First-principles data

compound; space group; theory; d_NN(Cu–Cu) [Å]; d_NN(Ni–Ni) [Å]; minimum La–Cu interatomic distance [Å]
La₂Ni₁₅Cu₂; R3̄m; DFT-r2SCAN; 2.35; 2.37; 2.97